At the DFT-r2SCAN level, monoclinic SnBaP2O8 (C2/m, #12) shows a lowest optical phonon at the zone centre (negative if imaginary) of 54.57 cm⁻¹, a mean electronic relative permittivity of 2.782 and a long-wavelength refractive index (mean over directions) of 1.668. According to WC, In2AsP (P-4m2) has a lowest optical phonon at the zone centre (negative if imaginary) of 55.15 cm⁻¹. According to DFT-PBEsol, orthorhombic AuCsTe (Pmma, #51) (-3.6% (001) biaxial strain) has a lowest optical phonon at the zone centre (negative if imaginary) of 36.78 cm⁻¹. According to PET-MAD-S 1.6 (machine-learned potential), monoclinic Sc5GaN6 (Cm, #8) has a lowest optical phonon at the zone centre (negative if imaginary) of 72.54 cm⁻¹. At the CHGNet 0.3.0 (machine-learned potential) level, α-boron (R-3m, #166) (+1.5% strain applied along the [1-100] axis) shows a lowest optical phonon at the zone centre (negative if imaginary) of 250.7 cm⁻¹. According to PET-OMat-S (machine-learned potential), orthorhombic Ta3ZrC4 (Pmm2, #25) has a lowest optical phonon at the zone centre (negative if imaginary) of 51.52 cm⁻¹. According to DFT (LDA), trigonal B2NP (P3m1, #156) (-1% (11-20) biaxial strain) has a lowest optical phonon at the zone centre (negative if imaginary) of 272.9 cm⁻¹. At the DFT-PBE level, tetragonal In2AsSb (P-4m2, #115) (external pressure of 3 GPa) shows a lowest optical phonon at the zone centre (negative if imaginary) of 33.93 cm⁻¹. According to DFT-PBE, orthorhombic strontium hydride ((001)-plane biaxial strain: -3.6%, cell clamped out of plane) has a lowest optical phonon at the zone centre (negative if imaginary) of 82.03 cm⁻¹, a mean electronic relative permittivity of 4.187 and a long-wavelength refractive index (mean over directions) of 2.046. At the DFT (LDA) level, rhombohedral Ge2BiSbS5 (R3m, #160) shows a lowest optical phonon at the zone centre (negative if imaginary) of 37.16 cm⁻¹. According to DFT-PBE, an atomically thin sheet of carbon (biaxial strain ε∥ = +0.8%) has a lowest optical phonon at the zone centre (negative if imaginary) of 870.6 cm⁻¹. According to DFT-PBEsol, rhombohedral FeBi2ScO6 (R3, #146) (+0.75% (0001) biaxial strain) (remark: not the ground state) has a lowest optical phonon at the zone centre (negative if imaginary) of 80.24 cm⁻¹.